{"formula": "low-density amorphous SiO2", "case": "one Ar atom, at one cell's bottleneck, in a ring of 9 Si and 9 O atoms, centred 2.78 Å from the nearest atom of the undisturbed glass, closest contact Ar to O 2.93 Å, at the transition state", "xc": "r2SCAN+rVV10", "remark": "the glass is a bond-switching model", "highest harmonic frequency from the guest-only partial Hessian [cm-1]": 140, "2nd highest harmonic eigenfrequency of the guest with the glass immobilised [cm-1]": 70}
{"formula": "F⁻-assisted aqueous reaction Si(OH)3-N(SiH3)2 + H2O (Si–N cleavage, silicon nitride cluster model)", "case": "3 further explicit waters, etchant at 1 mol/L, direct path with no adduct", "xc": "r2SCAN-D4/SMD//B3LYP-D4", "remark": "this method missed its lab check; the change with temperature is unreliable; ωB97M-V's Si-N barriers are far below those from measured etch rates", "log10 of the Eyring rate constant per bond (s⁻¹) at 80 °C and 1 M etchant": -1.5}